DFT results

Task: estimate the DFT-HSE06 result for Ag6IrF12 [R-3].
Answer: theoretical band-gap energy 0.0 eV

Task: estimate the DFT-r2SCAN result for CaLaPd2In4 [Amm2].
Answer: 5s-projected electron count per In site in the occupied bands 1.1, normalized first moment of the occupied In 5s projected density of states about EF -5.85 eV, 5p-projected electron count per In site in the occupied bands 2.2 and normalized first moment of the occupied In 5p projected density of states about EF -2.67 eV

Q: What does DFT-r2SCAN give for NaRa3PdO6 [R-3c]?
A: The mean Bader atomic volume of sodium is 8.6 Å³, the mean Bader atomic volume of radium is 26.6 Å³, the mean Bader atomic volume of palladium is 10.6 Å³ and the mean Bader atomic volume of oxygen is 14.6 Å³.

Task: estimate the r2SCAN+rVV10 result for PaSe2BrCl [P-1].
Answer: total magnetic moment per atom 0.2 μB per atom

Q: What does r2SCAN+rVV10 give for NbF4 [I4/mmm]?
A: The Nb–F nearest-neighbor distance is 1.87 Å.

Q: What does DFT-r2SCAN give for BaNiZn2Ga [P4/mmm]?
A: The real part of the dielectric function at 633 nm is 12 and the imaginary relative permittivity (2nk) at 633 nm is 26.

Task: estimate the DFT-r2SCAN result for Na4Pd3RhO8 [C2/m].
Answer: magnetisation μ0M 0.062 T and DOS spin polarization at EF -100 %

Q: What does r2SCAN+rVV10 give for TlLaSiS4 [P21]?
A: The energy separation ΔE to the next valence band is 0.00 eV.

Q: What does r2SCAN+U shifted to the HSE06 gap give for double perovskite Lu2NiMnO6?
A: The refractive index at 589 nm at 16° to the c axis is 2.40, the n (λ = 589 nm, E at 18° to a) is 2.42 and the refractive index for 589 nm light polarised parallel to the b-axis is 2.46.

Task: estimate the DFT-r2SCAN result for In4Sn3 [R-3m].
Answer: unscreened Drude plasma energy 7.29 eV, lowest of the three principal unscreened plasma energies 7.03 eV, ħω of the lowest plasmon 12.03 eV, LSPR quality factor −ε′/ε″ (λ = 633 nm) 1.9, fraction of incident sunlight absorbed by an opaque specimen 14 % and luminous transmittance T_lum for a 10 nm thin film 16 %

Task: estimate the DFT-r2SCAN result for GdNi2Hg [Pmma].
Answer: free-carrier plasma frequency 3.88 eV, Fermi velocity vF (rms) 3.96 ×10⁵ m/s, bulk resistivity × electron mean free path 13.8 ×10⁻¹⁶ Ω m², plasma frequency along the direction where it is lowest 3.57 eV, maximum plasma frequency 4.22 eV and ρ0λ along the best axis 11.7 ×10⁻¹⁶ Ω m²

Task: estimate the r2SCAN+rVV10 result for VO2F [Pbcm].
Answer: mean Bader atomic volume of vanadium 7.5 Å³, mean Bader atomic volume of oxygen 15.8 Å³ and mean Bader atomic volume of fluorine 16.8 Å³

Task: estimate the r2SCAN+rVV10 result for In4GeSe4 [Pa-3].
Answer: electron effective mass m* 0.13 m₀

Task: estimate the DFT-r2SCAN result for TlCuPdF5 [Imma].
Answer: density of states at the Fermi level with spin-orbit coupling 0.14 per eV per atom

Task: estimate the r2SCAN+rVV10 result for Au2TeSe [Cm].
Answer: L* 76, CIELAB a* 0.00, yellowness (b*) 2 and C* value in CIELAB color space 2

Q: What does r2SCAN+U give for ScCrTeO6 [P-31c]?
A: The 5p-projected electron count per Te site in the occupied bands is 1.2, the DOS-weighted average of E − E_VBM over occupied Te 5p states is -6.29 eV, the 2p-projected electron count per O site in the occupied bands is 5.0 and the DOS-weighted average of E − E_VBM over occupied O 2p states is -3.38 eV.